Simulation summary

CaFe₂O₄ (calcium ferrite) (Cmcm, no. 63) by r2SCAN+U → formation energy -2.17 eV/atom; vs measured: CaFe2O4 (Pnma): formation enthalpy -1479.5 kJ/mol, or -2.1906 eV/atom (298 K)